Simulation summary

compound; symmetry; system; method; surface formation energy [J m-2]
ordered Mg₀.₅Cd₀.₅O(010) surface; #59; thickness t = 9.0 Å; GGA-PBEsol; 0.73